Computed values

CoCl3 (C2/m), sheet, 1 layer
functional: HISS
theoretical Eg (direct): 4.161 eV
harmonic average of the effective mass of holes over crystal directions: 0.941 m_0

CdO (P63/m)
functional: LDA
remark: doubtful: the gap is so narrow that the bands may be crossed or inverted
theoretical Eg (direct): 0.062 eV
observed: CdO (rocksalt, Fm-3m): smallest direct gap 2.3 eV (optical band gap)

CaK2Br4, (100)-oriented slab, approximately 12 Å thick, indexed in the ordered unit cell, with I on the outermost Br sites
functional: rev-vdW-DF2
theoretical Eg (direct): 3.753 eV

(001)-oriented orthorhombic CsO4I surface (Pnma), slab thickness = 7.2 Å
functional: PBEsol
theoretical Eg (direct): 2.739 eV

(001)-oriented AgBS2 surface (C2/c), slab thickness = 4.6 Å
functional: r2SCAN
theoretical Eg (direct): 2.615 eV

Cu2SnS2Se (Cmc21), (110) surface, 5.8 Å film
functional: WC
theoretical Eg (direct): 0.716 eV

AlZnSbTe (R3m)
functional: HSE06
theoretical Eg (direct): 1.993 eV

ZnAlAsS (R3m)
functional: HISS
theoretical Eg (direct): 2.628 eV

MgC2, (110)-oriented slab, ~14 Å thick
functional: PBEsol
theoretical Eg (direct): 2.154 eV

ordered Si0.5Sn0.5 (P63mc)
functional: LDA
theoretical Eg (direct): 0.195 eV

(100)-oriented PdKCsH4 surface (I-4m2), slab thickness = 15.2 Å
functional: HISS+SOC
theoretical Eg (direct): 4.169 eV

Cd4ZnSTe4 (Imm2), (100) surface, 4.4 Å film
functional: r2SCAN
theoretical Eg (direct): 1.972 eV